DFT results

| formula | method | remark | barrier height for holes going from the film to the substrate [eV] | barrier height for electrons going from the substrate to the film [eV] | experimental value |
|---|---|---|---|---|---|
| P6$_3$/mmc GaS (0001)/Fm$\bar{3}$m Li$_2$S (111) stack | r2SCAN+rVV10 with HSE06 band edges | - | -0.780 | -2.83 | - |
| P2$_1$/m V$_2$O$_5$ (001)/Fm$\bar{3}$m ZrO$_2$ (111) stack | r2SCAN+rVV10 with HSE06 band edges | - | -1.76 | -3.93 | - |
| P$\bar{4}$m2 InGaAs$_2$ (100) [zincblende (110)]/F$\bar{4}$3m InP (110) stack | r2SCAN+rVV10 with HSE06 band edges | - | 0.520 | -0.303 | - |
| Pm-3m LaAlO3(110) on I-42d CuAlSe2(110) | r2SCAN+rVV10 with HSE06 band edges | - | -3.11 | -0.553 | - |
| F$\bar{4}$3m GaP (110)/Pm$\bar{3}$m SrTiO$_3$ (100) stack, coincidence cell 4 | r2SCAN+rVV10 with HSE06 band edges | - | 2.68 | 1.56 | - |
| Pbam Ca$_2$SnO$_4$ (101)/P4$_2$/mnm SnO$_2$ (100) stack, coincidence cell 2 | r2SCAN+rVV10 with HSE06 band edges | - | 0.764 | 2.39 | - |
| C2/m HgCdO$_2$ (11$\bar{1}$)/I$\bar{4}$2d CuInSe$_2$ (110) stack | r2SCAN+rVV10 with HSE06 band edges | - | -1.24 | -0.129 | - |
| I$\bar{4}$2d CuPN$_2$ (101)/Fd$\bar{3}$m Si (100) stack | r2SCAN+rVV10 with HSE06 band edges | - | -0.783 | 1.39 | - |
| Pm$\bar{3}$m ScF$_3$ (100)/Pa$\bar{3}$ RuS$_2$ (100) stack | r2SCAN+rVV10 with HSE06 band edges | - | -4.94 | 2.10 | - |
| Pnma Ca$_2$Ge (001)/Fm$\bar{3}$m KI (100) stack | r2SCAN+rVV10 with HSE06 band edges | - | 4.06 | 0.0428 | - |
| P2$_1$/m In$_6$S$_7$ (100)/P$\bar{4}$m2 AlInP$_2$ (100) [zincblende (110)] stack | r2SCAN+rVV10 with HSE06 band edges | - | 1.14 | -0.344 | - |
| Pnma Sr$_2$Si (100)/P4$_2$/mnm MgSb$_2$O$_6$ (101) stack | r2SCAN+rVV10 with HSE06 band edges | - | 3.24 | 0.761 | - |
| R$\bar{3}$m RbErS$_2$ (10$\bar{1}$4)/F$\bar{4}$3m InP (110) stack | r2SCAN+rVV10 with HSE06 band edges | 4f levels left out | -0.909 | 0.872 | - |
| F$\bar{4}$3m ScPdSb (100)/P4/nmm LaOCl (001) stack | r2SCAN+rVV10 with HSE06 band edges | - | 4.70 | -0.501 | - |
| Ibam SiS$_2$ (010)/Fd$\bar{3}$m Ge (110) stack, coincidence cell 4 | r2SCAN+rVV10 with HSE06 band edges | - | -2.40 | 0.801 | - |
| I4/mmm K$_2$MgH$_4$ (001)/F$\bar{4}$3m AlP (110) stack | r2SCAN+rVV10 with HSE06 band edges | - | -0.445 | 1.89 | - |
| P4mm PbTiO$_3$ (100)/P$\bar{3}$m1 La$_2$O$_2$Se (01$\bar{1}$1) stack | r2SCAN+rVV10 with HSE06 band edges | - | -0.656 | -1.06 | - |
| P4mm PbTiO$_3$ (210)/P4/nmm BiOF (001) stack | r2SCAN+rVV10 with HSE06 band edges | - | 2.04 | 0.693 | - |
| P$\bar{1}$ Te$_3$SeO$_8$ (001)/P4$_2$/mnm SnO$_2$ (100) stack | r2SCAN+rVV10 with HSE06 band edges | - | 1.02 | 2.08 | - |
| Pnma LaLuO$_3$ (100)/I$\bar{4}$2d MgGeP$_2$ (001) stack | r2SCAN+rVV10 with HSE06 band edges | - | -2.40 | 2.07 | - |
| R$\bar{3}$m RbDyO$_2$ (0001)/P$\bar{4}$m2 InGaSb$_2$ (112) [zincblende (110)] stack | r2SCAN+rVV10 with HSE06 band edges | 4f levels left out | -0.318 | 4.33 | - |
| Pnma SrSnO3(010) on Pnma CaSnO3(010) | r2SCAN+rVV10 with HSE06 band edges | - | 0.254 | -0.381 | - |
| Pm-3m SrTiO3(110) on Fd-3m Si(110), fit 3 | r2SCAN+rVV10 with HSE06 band edges | - | -2.54 | -0.321 | the interface of Si with SrTiO3: valence band offset = 2.65 eV (Si's edge is the higher, film, depends on oxygen content, XPS), conduction band offset = 0 eV (in size, photoemission) |
| Fm$\bar{3}$m PbS (100)/P2$_1$/c TlAsS$_2$ (001) stack | r2SCAN+rVV10 with HSE06 band edges | - | 1.08 | -0.636 | - |